At the r2SCAN+U level, MnO5S (space group C2/c) shows a mean Bader charge (Mn) of 2.09 e, a mean Bader charge (S) of 4.10 e and a mean Bader charge (O) of -1.24 e.
At the r2SCAN+rVV10 level, C17H8F3N5 (space group P-1) shows a mean Bader charge (C) of 0.38 e, a mean Bader charge (H) of 0.10 e, a mean Bader charge (N) of -1.05 e and a mean Bader charge (F) of -0.67 e.
At the r2SCAN level, Cr3Fe3SiAs2 (space group P-62m) shows a mean Bader charge (Cr) of 0.86 e, a mean Bader charge (Fe) of 0.07 e, a mean Bader charge (Si) of -0.55 e and a mean Bader charge (As) of -1.11 e.
At the r2SCAN level, ordered Zr0.6Ti0.4 (space group C2/c) shows a mean Bader charge (Zr) of 0.06 e and a mean Bader charge (Ti) of -0.07 e.
At the r2SCAN level, AuPd3Ni2 (space group P4/mmm) shows a mean Bader charge (Ni) of 0.32 e, a mean Bader charge (Pd) of -0.17 e and a mean Bader charge (Au) of -0.11 e.
According to r2SCAN, SnZn2PtSr (space group Imm2) has a mean Bader charge (Sr) of 1.42 e, a mean Bader charge (Pt) of -1.39 e, a mean Bader charge (Zn) of -0.03 e and a mean Bader charge (Sn) of 0.03 e.
According to r2SCAN, CuRh2Y4 (space group R-3m) has a mean Bader charge (Y) of 1.50 e, a mean Bader charge (Rh) of -2.42 e and a mean Bader charge (Cu) of -1.17 e.
According to r2SCAN+U+rVV10, Al2FeBr8 (space group C2/m) has a mean Bader charge (Fe) of 1.25 e, a mean Bader charge (Al) of 2.36 e and a mean Bader charge (Br) of -0.75 e.
At the r2SCAN+rVV10 level, GdSbTe3 (space group R3m) shows a mean Bader charge (Gd) of 1.69 e, a mean Bader charge (Sb) of 0.63 e and a mean Bader charge (Te) of -0.77 e.
According to r2SCAN, SnGa11Ag (space group C2/m) has a mean Bader charge (Ag) of -0.32 e, a mean Bader charge (Ga) of 0.02 e and a mean Bader charge (Sn) of 0.09 e.
According to r2SCAN+rVV10, C7H2NBr2Cl (space group P2_1/m) has a mean Bader charge (C) of 0.17 e, a mean Bader charge (H) of 0.10 e, a mean Bader charge (N) of -1.26 e, a mean Bader charge (Br) of 0.03 e and a mean Bader charge (Cl) of -0.21 e.
According to r2SCAN, Mn2SrC2 (space group I4/mmm) has a mean Bader charge (Sr) of 1.41 e, a mean Bader charge (Mn) of 0.84 e and a mean Bader charge (C) of -1.55 e.